the loss of one H atom from adsorbed CH₃C(C)CHC(CH₃)CHO to the Ru(101̄1) surface, leaving CH₃C(C)CC(CH₃)CHO* and H* was studied in harmonic transition-state theory on rev-vdW-DF2 (remark: this method missed its lab check on barriers), where its log10(k1/s⁻¹), forward step, T = 200 °C equals 7.1, its log10(k1/s⁻¹), forward step, T = 300 °C equals 8.2, its log10(k1/s⁻¹), forward step, T = 400 °C equals 9.0 and its log10 of the reverse rate coefficient in s⁻¹ per surface site at 300 °C, for unit coverages of the reacting species equals 4.2.